We ran ωB97M-V//r²SCAN+rVV10 on the reaction ZnCl* + F* + SiCl4(g) → ZnCl2* + SiFCl3(g) at a top Zn atom (originally bonded to 5 F) on (101) ZnF2 surface (in-plane supercell area: 1.32 nm2) (remark: not checked against measurements; a state may be metastable) and found that its ligand uptake energy (negative = exothermic) is -0.81 eV. When the reaction GaBr2* + F* + HBr(g) → GaBr3* + HF(g) at the added Ga atom (originally bonded to 6 F) on GaF3(01-12) + 1 GaF3 unit (in-plane supercell area: 2.01 nm2) is calculated with r²SCAN+rVV10 (remark: not checked against measurements; a state may be metastable), the ligand uptake energy (negative = exothermic) is -0.15 eV. When the reaction Cu* + Cl* + Hacac(g) → Cu(acac)* + HCl(g) at a top Cu atom (originally bonded to 3 Cl) on (110) CuCl surface (in-plane supercell area: 1.60 nm2) is calculated with r²SCAN+rVV10 (remark: not checked against measurements; the whole slab distorted, so it may not be the real surface), the ligand uptake energy (negative = exothermic) is 0.63 eV. We ran ωB97M-V//r²SCAN+rVV10 on the reaction Zr* + F* + Hacnac(g) → Zr(acnac)* + HF(g) (acnac = 4-iminopent-2-en-2-olate) at a top Zr atom (originally bonded to 6 F; already out on the surface, 6.4 Å from its lattice site) on ZrO2(-111) (monoclinic, fluorinated surface, 18.0 F/nm²) (rebuilt surface geometry, in-plane cell area 1.33 nm²) (remark: not checked against measurements; includes a rearrangement of the surface; the surface has many rebuilt forms, and lower ones may exist; the surface is metastable, as it has a lower form) and found that its ligand uptake energy (negative = exothermic) is -1.09 eV. When the reaction Al(C2H5)2* + F* + Zn(C2H5)2(g) → Al(C2H5)3* + ZnF(C2H5)(g) at a top Al atom (originally bonded to 5 F) on (11-20) surface of α-AlF3 (in-plane supercell area: 1.39 nm2) is calculated with RPBE//r²SCAN+rVV10 (remark: not checked against measurements; a state may be metastable), the ligand uptake energy (negative = exothermic) is 1.56 eV. When the reaction Hf(CH3)* + F* + Al(CH3)3(g) → Hf(CH3)2* + AlF(CH3)2(g) at a top Hf atom (originally bonded to 6 F) on (-111) HfF4 surface (in-plane supercell area: 1.78 nm2) is calculated with HSE06-D3(BJ)//r²SCAN+rVV10 (remark: not checked against measurements), the ligand uptake energy (negative = exothermic) is 0.29 eV. When the reaction Cd* + F* + CH3OH(g) → Cd(OCH3)* + HF(g) at a top Cd atom (originally bonded to 7 F) on CdF2(111) (1.50 nm² cell) is calculated with RPBE//r²SCAN+rVV10 (remark: not checked against measurements; a state may be metastable), the ligand uptake energy (negative = exothermic) is 0.44 eV. We ran RPBE//r²SCAN+rVV10 on the reaction Sn(C2H5)3* + F* + C2H6(g) → Sn(C2H5)4* + HF(g) at a top Sn atom (originally bonded to 6 F) on SnF4(001) (1.65 nm² cell) (remark: not checked against measurements; a ligand is more a radical than an anion; a state is an ion pair, not a neutral adsorbed molecule; a state may be metastable; its electronic state is in doubt) and found that its ligand uptake energy (negative = exothermic) is 2.62 eV.